Y<sub>2</sub>O<sub>3</sub> (Ia-3), bixbyite-type structure, in shear on (011) along [100], other stresses relaxed | DFT (r2SCAN) | strain normal to the shear plane at 1.4% shear strain: 0.0 % | strain normal to the shear plane at 3.5% shear strain: 0.0 % | strain normal to the shear plane at 7% shear strain: -0.1 % | strain normal to the shear plane at 10.5% shear strain: -0.1 % | strain normal to the shear plane at 14% shear strain: -0.2 % | strain normal to the shear plane at 17.5% shear strain: -0.3 %
CdTe (F-43m), in shear on (110) along [001], other stresses relaxed | DFT (r2SCAN) | strain normal to the shear plane at 21% shear strain: 1.0 % | strain normal to the shear plane at 24.5% shear strain: 3.0 % | strain normal to the shear plane at 25.4% shear strain: 4.3 %
ScN (Fm-3m), in shear on (111) along [11-2], other stresses relaxed | DFT (r2SCAN) (remark: past the first instability in r2SCAN) | strain normal to the shear plane at 10.5% shear strain: 0.9 % | strain normal to the shear plane at 14% shear strain: 1.7 % | strain normal to the shear plane at 17.5% shear strain: 2.5 % | strain normal to the shear plane at 21% shear strain: 3.5 % | strain normal to the shear plane at 24.5% shear strain: 4.6 % | strain normal to the shear plane at 28% shear strain: 5.8 %
BAs (F-43m), under a constant hydrostatic pressure of 8 GPa, in shear on (111) along [11-2], other stresses relaxed, stress and strain counted from the hydrostatic state | DFT (r2SCAN) | strain normal to the shear plane at 1.4% shear strain: 0.0 % | strain normal to the shear plane at 3.5% shear strain: 0.0 % | strain normal to the shear plane at 7% shear strain: 0.1 % | strain normal to the shear plane at 10.5% shear strain: 0.3 % | strain normal to the shear plane at 14% shear strain: 0.5 % | strain normal to the shear plane at 17.5% shear strain: 0.6 %
Co (P6<sub>3</sub>/mmc), in biaxial tension in (10-10), equal strains in the plane, free along its normal | DFT-PBEsol (remark: past the first instability in PBEsol) | perpendicular strain ε<sub>⊥</sub> at an in-plane biaxial strain of 8%: -5.7 % | perpendicular strain ε<sub>⊥</sub> at an in-plane biaxial strain of 10%: -7.3 % | perpendicular strain ε<sub>⊥</sub> at an in-plane biaxial strain of 11.4%: -8.6 % | perpendicular strain ε<sub>⊥</sub> at an in-plane biaxial strain of 12%: -9.1 % | perpendicular strain ε<sub>⊥</sub> at an in-plane biaxial strain of 13%: -10.2 % | perpendicular strain ε<sub>⊥</sub> at an in-plane biaxial strain of 14%: -10.8 %
Nb (Im-3m), in shear on (112) along [11-1], other stresses relaxed | DFT (r2SCAN) (remark: the structure may change to another form before the highest stress) | strain normal to the shear plane at 28% shear strain: 6.3 %
Ru (Fm-3m), under a constant hydrostatic pressure of 4 GPa, in shear on (111) along [11-2], other stresses relaxed, stress and strain counted from the hydrostatic state | DFT (r2SCAN) | strain normal to the shear plane at 1.4% shear strain: 0.0 % | strain normal to the shear plane at 3.5% shear strain: 0.1 % | strain normal to the shear plane at 7% shear strain: 0.2 %
NbN (Fm-3m), in shear on (111) along [-1-12], other stresses relaxed | DFT (r2SCAN) (remark: in r2SCAN the structure is unstable, or nearly so, even before it's strained) | strain normal to the shear plane at 35% shear strain: 13.4 %
CaO (Fm-3m), in shear on (001) along [110], other stresses relaxed | DFT (r2SCAN) | strain normal to the shear plane at 1.4% shear strain: 0.0 % | strain normal to the shear plane at 3.5% shear strain: 0.0 % | strain normal to the shear plane at 7% shear strain: 0.1 % | strain normal to the shear plane at 10.5% shear strain: 0.3 % | strain normal to the shear plane at 14% shear strain: 0.6 % | strain normal to the shear plane at 17.5% shear strain: 0.9 %
Ni<sub>3</sub>Si (Pm-3m), L12 structure, in shear on (111) along [11-2], other stresses relaxed | DFT (r2SCAN) (remark: past the first instability in r2SCAN) | strain normal to the shear plane at 21% shear strain: 2.1 %
Pd<sub>2</sub>Si (P-62m), Fe2P-type structure, in shear on (0001) along [-12-10], other stresses relaxed | DFT (r2SCAN) | strain normal to the shear plane at 15.4% shear strain: 5.6 % | strain normal to the shear plane at 17.5% shear strain: 7.1 % | strain normal to the shear plane at 21% shear strain: 9.4 %
BP (F-43m), in shear on (111) along [1-10], other stresses relaxed | DFT (r2SCAN) | strain normal to the shear plane at 21% shear strain: 1.1 % | strain normal to the shear plane at 24.5% shear strain: 1.4 % | strain normal to the shear plane at 28% shear strain: 1.4 % | strain normal to the shear plane at 31.5% shear strain: 1.6 % | strain normal to the shear plane at 35% shear strain: 1.8 % | strain normal to the shear plane at 38.5% shear strain: 3.2 %
WC (P-6m2), WC-type structure, in shear on (0001) along [2-1-10], other stresses relaxed | DFT (r2SCAN) (remark: past the first instability in r2SCAN) | strain normal to the shear plane at 17.5% shear strain: 0.9 % | strain normal to the shear plane at 21% shear strain: 1.2 % | strain normal to the shear plane at 24.5% shear strain: 1.4 % | strain normal to the shear plane at 26.2% shear strain: 1.5 % | strain normal to the shear plane at 28% shear strain: 1.6 %
BN (P6<sub>3</sub>/mmc), layered hexagonal structure, in shear on (0001) along [1-100], other stresses relaxed | r²SCAN+rVV10 | strain normal to the shear plane at 1.4% shear strain: 0.0 % | strain normal to the shear plane at 3.5% shear strain: 0.1 % | strain normal to the shear plane at 5.2% shear strain: 0.2 % | strain normal to the shear plane at 6.1% shear strain: 0.3 % | strain normal to the shear plane at 7% shear strain: 0.4 % | strain normal to the shear plane at 8.2% shear strain: 0.5 %